SnNbC2 in P-4m2 by MACE-MPA-0 (machine-learned potential) → G_VRH 32.49 GPa, modulus of elasticity (Hill average) 86.84 GPa, C11 145.4 GPa, C12 44.50 GPa, C13 70.15 GPa, C33 136.5 GPa
CrBr2 in P-1 by vdW-DF-cx+U → net spin moment 0.0 μB per atom
VMnAsSb in P3m1, at 6 GPa by r2SCAN → net spin moment 1.1 μB per atom
AlCo4CuSe8 in F-43m, -0.5% strain applied along the [111] axis by PBE (remark: doubtful: the gap is so narrow that the bands may be inverted) → electron effective mass 0.40 m₀